DFT-r2SCAN gives a Si dangling bond (backed by two N and one O) with added S near the interface of SiO2 on Si3N4 (0.7 Å into the amorphous Si3N4 from interface 2) (remark: one site in one model; one charge is only metastable; a lower structure may be missing; the passivant also bonds to other atoms; a nearby site is lower; a lower state of another sort isn't counted; the same calculation in HSE06 missed its lab check) a transition level above valence band of amorphous Si3N4 (+1/0) of -0.77 eV.